{"formula": "MgSiO3", "sg": "C2/m, no. 12", "case": "biaxially strained by +2% in the (001) plane, cell otherwise fixed", "xc": "rigid-ion Morse (force field)", "strain energy Es [meV per atom]": 10.13, "average in-plane stress (tensile positive) [GPa]": 7.952}
{"formula": "NbWS3Se", "case": "two-dimensional (2D) nanosheet, +1.5% in-plane uniaxial strain perpendicular to the shortest lattice vector", "xc": "PBE", "in-plane strain perpendicular to the loading direction [%]": -0.361}
{"formula": "MgSnN2", "sg": "R3m", "xc": "PET-MAD-S 1.6 (machine-learned potential)", "incompressibility [GPa]": 125}
{"formula": "WGdO4Br", "sg": "P-1, no. 2", "xc": "PBE+U", "highest spin magnetic moment among all atomic sites [μ_B]": 6.840}